PBEsol run on Sc6TaVO2 (Fm-3m) finished: total magnetic moment per atom = 0.24 μB/atom